## rhombohedral CdAlGe₃Si₃AsS in R3m, (112̄6) face
DFT (r2SCAN) results
remark: may be polar
surface energy: 1.09 J/m²

## cubic Ge₃N₄ in P4̄3m, (211) face
DFT (r2SCAN) results
surface energy: 1.65 J/m²

## AlTi2AsO8 in I-42d, (112) surface
DFT (r2SCAN) results
surface energy: 0.94 J/m²

## Cd3ZnS4 in I-42m, (102) surface
DFT (r2SCAN) results
surface energy: 0.47 J/m²